First-principles data

[r2SCAN] CaLaRh2Al4 [Amm2]: worst-axis resistivity scaling figure of merit ρ0 × λ = 24.3 ×10⁻¹⁶ Ω m²